r²SCAN+rVV10 predicts that hexagonal YSi2(10-10) on a tetragonal BaSrTi2O6(110) [perovskite (100)] substrate (remark: this method failed a lab check: work of separation) has a work of separation W_sep of 1.56 J/m^2.
HSE06+SOC predicts that In0.125Ga0.875N/GaN on GaN(0001) has a barrier height for electrons going from In0.125Ga0.875N to GaN of 0.340 eV, a theoretical Eg(In0.125Ga0.875N) of 2.75 eV and a theoretical Eg(GaN) of 3.22 eV.